{"formula": "Ca3Pt7Zn2", "sg": "R-3m", "xc": "r²SCAN", "stiffness coefficient c11 [GPa]": 235, "stiffness coefficient c12 [GPa]": 104, "stiffness coefficient c13 [GPa]": 94.3, "stiffness coefficient c33 [GPa]": 250, "stiffness coefficient c44 [GPa]": 46.5, "stiffness coefficient c14 [GPa]": 9.9}
{"formula": "Mg6Ir2Pt", "sg": "P-3m1", "xc": "r²SCAN", "wavelength of the dip in reflectivity [nm]": 470, "dip reflectivity R_dip [%]": 47}
{"formula": "ScCrO2Br2", "sg": "Pmm2", "xc": "r2SCAN+U+rVV10 shifted to the HSE06 gap", "refractive index na at 589 nm": 2.21, "refractive index n along [010] at λ = 589 nm": 2.02, "refractive index n in the crystallographic c direction at λ = 589 nm": 2.11}
{"formula": "Cd2GeSiAs4", "sg": "I-4", "xc": "GW (G₀W₀@r2SCAN)", "theoretical smallest valence-to-conduction band separation at the same k-point [eV]": 1.02, "QP renormalization factor Z_VBM": 0.76, "renormalisation factor Z at the conduction-band minimum": 0.77, "theoretical band gap including spin-orbit coupling [eV]": 0.98, "theoretical Eg^dir (with SOC) [eV]": 0.98}
{"formula": "CdSbO2Cl", "sg": "P2_1/m", "xc": "r²SCAN", "energy offset between the first and second valence bands [eV]": 0.72}
{"formula": "K2SrI2Br2", "sg": "C2/m", "xc": "r2SCAN+rVV10 shifted to the HSE06 gap", "refractive index n along [010] at λ = 589 nm": 1.81, "index of refraction at 16° to the a-axis for a wavelength of 589 nm": 1.81, "refractive index n for 589 nm light polarised at 13° to the c axis": 1.85}
{"formula": "Na4PuO5", "sg": "I4/m", "xc": "r2SCAN+U", "average Bader charge of Na [e]": 0.87, "average Bader charge of Pu [e]": 2.60, "average Bader charge of O [e]": -1.21}
{"formula": "Na2PaTiS4", "sg": "P2/m", "xc": "r²SCAN", "density of electronic states at εF [per eV per atom]": 0.041}
{"formula": "CaMgZnGa2", "sg": "I-4m2", "xc": "r²SCAN", "average interband ε₂ between 800 and 2500 nm": 17}
{"formula": "Sr2CaGa", "sg": "I-4", "xc": "r²SCAN", "mean atomic volume [A^3/atom]": 38.3}
{"formula": "CoAlCl6", "sg": "C2", "xc": "r2SCAN+U+rVV10", "shortest Co–Cl distance [Å]": 2.25, "shortest Al–Cl distance [Å]": 2.31}
{"formula": "Ni5Si3", "sg": "Cmmm", "xc": "r²SCAN", "shortest Ni–Si distance [Å]": 2.24, "closest Ni–Ni contact distance [Å]": 2.42}
{"formula": "V10Si6C", "sg": "P-31m", "xc": "r²SCAN", "V 3d PDOS per atom integrated over occupied states": 4.1, "centre of gravity of the occupied V 3d states with respect to the Fermi energy [eV]": -2.29, "Si 3p PDOS per atom integrated over occupied states": 3.0, "centre of gravity of the occupied Si 3p states with respect to the Fermi energy [eV]": -3.99, "C 2p PDOS per atom integrated over occupied states": 3.3, "centre of gravity of the occupied C 2p states with respect to the Fermi energy [eV]": -4.49}
{"formula": "praseodymium orthovanadate", "sg": "I4_1/amd", "xc": "r²SCAN", "electron effective mass mn* (density of states) [m0]": 1.1, "NC (300 K) [cm⁻³]": 2.9e+19, "energy separation to the next conduction band [eV]": 0.73, "hole eff. mass [m0]": 4.1, "mh* (DOS) [m0]": 8.1, "Nv at 300 K [cm⁻³]": 5.8e+20}
{"formula": "Eu2ThH8", "sg": "Immm", "xc": "r²SCAN", "Th quadrupolar coupling constant CQ (absolute value) [MHz]": 519, "highest Th NQR frequency [MHz]": 153}
{"formula": "Ag3AsSe4", "sg": "P-43m", "xc": "r2SCAN+rVV10", "average Bader charge of Ag [e]": 0.34, "average Bader charge of As [e]": 0.66, "average Bader charge of Se [e]": -0.42}
{"formula": "CaVP4O12", "sg": "C2/c", "xc": "r2SCAN+U", "average QTAIM atomic volume of Ca [Å³]": 11.9, "average QTAIM atomic volume of V [Å³]": 10.2, "average QTAIM atomic volume of P [Å³]": 2.9, "average QTAIM atomic volume of O [Å³]": 16.5}
{"formula": "HgAs2", "sg": "I4_122", "xc": "r2SCAN+rVV10", "mean atomic volume [A^3/atom]": 25.3}
{"formula": "Ca3Pd4Al4", "sg": "I-43m", "xc": "r²SCAN", "formation energy [eV per atom]": -0.73}
{"formula": "FrKMnBr4", "sg": "P2_1/m", "xc": "r2SCAN+U+rVV10", "average electron effective mass [m0]": 0.40}
{"formula": "Zr4AgN2", "sg": "Cmcm", "xc": "r²SCAN", "mean atomic volume [A^3/atom]": 16.1}
{"formula": "YPd2GaSi", "sg": "P4/nmm", "xc": "r²SCAN", "lightness (L*)": 79, "a* (CIELAB colour)": -1, "CIELAB b* (+ yellow, − blue)": 13, "CIE 1976 a,b chroma": 14}
{"formula": "Rb2As2P", "sg": "Fmmm", "xc": "HSE", "theoretical band-gap energy [eV]": 1.03}
{"formula": "potassium hydrogen selenite", "sg": "P-1", "xc": "r²SCAN", "theoretical smallest valence-to-conduction band separation at the same k-point [eV]": 4.97}